Computed values

r2SCAN meta-GGA gives the recoil ejection of Cl from the surface of surface formed when 6.3 Cl atoms per nm² are added to clean Ge(100) with p(2×2) dimer buckling (kick along the outward normal to the Cl atom, which has 1 Cl-Ge bond to the surface and is outermost, 1.28 nm² cell at 0 K) (remark: Bader's method divides the host's own bonds unreliably) a mean Bader charge of the Ge bonded to it (before the kick) of 0.48 e.